tetragonal Ir5CoAl4(110) surface in No. 123, 8.4 Å film / GGA-PBEsol / mean distance to the closest neighbouring atom: 2.525 Å / film thickness (nucleus to nucleus): 6.649 Å / smallest interatomic separation: 2.477 Å
CoPt6Sn in P4/mmm, neutral C interstitial, 32-atom cell, from the pure elements / SevenNet-l3i5 (machine-learned potential) / E_f: 1.9 eV
monoclinic Ge2Sb4STe7 in No. 8, neutral H interstitial (H_i), 42-atom cell, from the pure elements / rVV10 / E_f: 0.7 eV
HfTaGe in I4/mmm / GGA-PBEsol / density of electronic states g(E) within roughly 0.4 eV on either side of the Fermi level: 0.462 states/eV per atom
full-Heusler MnCo2Al / r²SCAN / density of electronic states g(E) within roughly 0.4 eV on either side of the Fermi level: 0.738 states/eV per atom / spin polarisation in the vicinity of the Fermi level: 24.80 % / maximum atom-resolved spin moment: 2.946 μB
Hf3Cu in P4/mmm, (110) surface, 8.8 Å film / GGA-PBEsol / surface formation energy: 2.0 J m-2
TaCo5 in Cmmm, (100) surface, 7.1 Å film / HSE / work function: 4.4 eV
BaSr3Zn8Al2Sn6 in Fmm2 / HSE / formation energy: -0.4 eV per atom
scheelite-type dysprosium vanadate(001) surface, 5.6 Å film / SCAN+rVV10 (remark: doubtful: it includes the strain energy of another functional's geometry) / surface formation energy: 0.8 J m-2
monoclinic HfNb3CN2 in No. 5, Nb-site Sb (SbNb) (site 3 of 3), 1 in 15 / HSE / density of electronic states g(E) within roughly 0.4 eV on either side of the Fermi level: 0.298 states/eV per atom
ZrNb2P in Cmcm / r2SCAN+SOC / density of electronic states g(E) within roughly 0.4 eV on either side of the Fermi level: 0.475 states/eV per atom
monoclinic YCuSe2 in No. 14, neutral Li interstitial (Li_i), 32-atom cell, from the pure elements / vdW-DF2 (remark: doubtful: it includes the strain energy of another functional's geometry) / E_f: 0.6 eV
Ta3B2 in P4/mbm, F substituting for B, 1 in 12 / r2SCAN+SOC / density of electronic states g(E) within roughly 0.4 eV on either side of the Fermi level: 0.277 states/eV per atom
hexagonal CaCo2In9 in No. 191 / GGA-PBEsol / density of electronic states g(E) within roughly 0.4 eV on either side of the Fermi level: 0.362 states/eV per atom
orthorhombic FeCoNi5Pt in No. 71 / GGA-PBEsol / density of electronic states g(E) within roughly 0.4 eV on either side of the Fermi level: 1.167 states/eV per atom / spin polarisation in the vicinity of the Fermi level: -65.00 % / G_Hill: 113.2 GPa / E_VRH: 292.6 GPa / maximum zone-centre vibrational frequency of the computational cell: 299.7 1/cm / maximum atom-resolved spin moment: 2.896 μB
hexagonal pentatitanium trisilicide, Ti-site W (WTi) (8-fold site), 1 in 20 / r²SCAN / density of electronic states g(E) within roughly 0.4 eV on either side of the Fermi level: 0.648 states/eV per atom